First-principles data

According to r2SCAN+rVV10, polar o-ZrO2 with 6.25% of the cations replaced by Nd and 1.56% of the O sites left vacant as compensation ((001) film at -2% biaxial strain, one quasi-random Zr30Nd2O63 cell, lowest unconstrained path found for polarization reversal in 32 formula units) (remark: 4f levels left out) has a volume per cation site (at the transition state) of 33.45 Å³ and a computed band gap (at the transition state) of 4.00 eV.
At the rev-vdW-DF2 level, the band of the Si-Cl stretch of Cl bonded to Ir and Si (mixed with the bend of IrH bonded to 9 Ir and Si; symmetric Ir-Si stretch of SiH bonded to Cl and two Ir; the lower in wavenumber of 2 such; one mode per cell) at the reacting site before the step SiH2Cl* → SiH2* + Cl* (earlier: SiH2Cl2 dissociates at its bond to Cl) on clean Ir(111) surface (1.0 nm² cell) (remark: such values missed their lab check in r2SCAN+rVV10; one H had left the Si atom beforehand, which the equation doesn't show) shows a harmonic wavenumber of 373 cm-1.
According to HSE06-D3(BJ)//r2SCAN+rVV10, the etch step F2(g) → 2 F (together on a further Ge), with the surface's Ge-Ge parted (the first reaction of F2 near the Ge-Ge dimer bond of (*Ge)2(*GeH)GeF) on Ge(100)-(2×1), with one H on each dimer atom (1.28 nm² cell) (remark: its k-points omit Γ, so the gap may be too wide) has a computed gap of the thin slab with its surface states (before the step) of 1.75 eV, a highest occupied level of the slab (before the step, relative to vacuum) of -5.41 eV, a lowest unoccupied level of the slab (before the step, relative to vacuum) of -3.66 eV and a computed gap of the thin slab with its surface states (with the products adsorbed) of 0.61 eV.
At the r²SCAN level, Fe_Si at a 30° Si-core Shockley partial on the (0001) basal plane of SiC in #186 (4H polytype, Burgers vector 1/3⟨1-100⟩, line along ⟨11-20⟩, glide plane (0001), core structure: glide set, with its core atoms paired along the line, one defect per 12.3 Å of line) (remark: this method missed its lab check in Si) shows a binding energy to the dislocation (positive if they attract, Fermi level 0.44 eV above the valence band) of 1.76 eV and a binding energy to the dislocation (positive if they attract, Fermi level 2.44 eV above the valence band) of 0.65 eV.
At the ωB97X-D3(BJ) level, the reactant complex of the gas-phase ligand exchange Nb(CH3)3Cl2 + SiH3N(CH3)2 → Nb(N(CH3)2)(CH3)2Cl2 + SiH3CH3 (singlet) shows an entropy at 298 K and 1 bar relative to the separated reactants of -211.8 J/(mol K) and a total Hirshfeld charge on the first reactant's atoms of -0.13 e.
At the PW6B95-D3(BJ)//ωB97X-D3(BJ) level, the product complex of the gas-phase reaction Si(CH3)3(NHSi(CH3)3) + Si(NH2)(OSiH3)3 → Si(CH3)3(NH2) + Si(CH3)3(NHSi(OSiH3)3) (singlet; second reactant: a molecular model of an amino group on oxide; surface modeled: silicon oxynitride) (remark: not checked against measurements) shows an enthalpy at 298 K relative to the separated reactants of -42.5 kJ/mol.
At the DD-r2SCAN level, an oxygen–hydrogen defect pair (O_i–H_i) in monoclinic HfO2 in #14 (net spin 0 μB at charge +1 and 1 μB at charge 0, in a metastable form at charge 0) (remark: a lower electronic state was found; one charge is never the lowest (negative U); such values missed their lab check) shows a vertical photoionization energy (electron release from charge 0) of 6.58 eV.
At the HSE06 level, Co on La's site in hexagonal La2O3 in P-3m1 (charge +3, spin 5/2, about Cs symmetry, nucleus: La with 7 O at 2.34 to 2.72 Å, 3.99 Å from the atom with the most spin, mean of 2 alike) (remark: hardly checked against measurements for such a metal; a lower, rearranged state exists; the isotropic part lacks core polarization) shows a principal ¹³⁹La hyperfine value (smallest in size) of 2.33 MHz, a principal ¹³⁹La hyperfine value (middle in size) of 2.57 MHz and a principal ¹³⁹La hyperfine value (largest in size) of 5.53 MHz.